DFT results

Crystal; Case; Theory; Remark; E_seg vs. substitutional solute in bulk TiSi2 (E_seg < 0: segregation favored) [eV]
Mn substituting for Ti at the coincidence interface of C54 TiSi2(001) with Ta-terminated WC-type TaN(0001); substituting on the most compressed Ti site, one solute atom per 1.38 nm², matched at 7:19 surface cells, rotated by 4.2°, TaN strained by -1.2% and -1.8%, with a the shortest axis and c the longest; r²SCAN; "not checked against measurements; an idealized interface, with no sites tried inside the TaN; the host has moments that may be an artifact"; -0.20
Ti→P substitution at the coincident-site-lattice interface of C54 TiSi2(001) and TiN(111) with N termination; substituting on the most open Ti site, one solute atom per 1.38 nm², matched at 7:19 surface cells, rotated by 4.2°, TiN strained by -3.1% and -3.6%, with a the shortest axis and c the longest; r²SCAN; "not checked against measurements; an idealized interface, with no sites tried inside the TiN; the solute relaxes over 1 Å off that site"; -1.33
Mn_Si at the coincidence-site interface between C54 TiSi2(001) and wz-AlN(000-1) terminated by N; substituting on the most compressed Si site, one solute atom per 0.79 nm², matched at 4:9 surface cells, rotated by 0.1°, AlN strained by 2.5% and 1.9%, with a the shortest axis and c the longest; r²SCAN; "not checked against measurements; an idealized interface, with no sites tried inside the AlN"; -0.10
Si_Ti substitutional defect at the (113) twin boundary in C54-type TiSi2; substituting for Ti 0.5 Å from the boundary plane, one antisite atom per 0.72 nm², with a the shortest axis and c the longest; r²SCAN; not checked against measurements; -1.07
substitutional Al on a Si site at the C54 TiSi2(001)/bilayer graphene coincidence interface; substituting on the most compressed Si site, one solute atom per 0.59 nm², matched at 1:4 surface cells, rotated by 0.1°, graphene strained by -2.8% and -3.4%, with a the shortest axis and c the longest; r²SCAN+rVV10; "not checked against measurements; an idealized interface, with no sites tried inside the graphene"; -0.16
atom of tantalum in place of titanium at the coherent boundary between the (001) face of C54 TiSi2 and the O-terminated (0001) face of α-quartz SiO2; substituting on the most compressed Ti site, one solute atom per 0.59 nm², matched at 1:1 surface cells, rotated by 0.1°, SiO2 strained by -2.9% and -3.4%, with a the shortest axis and c the longest; r²SCAN; "not checked against measurements; an idealized interface, with no sites tried inside the SiO2"; 0.92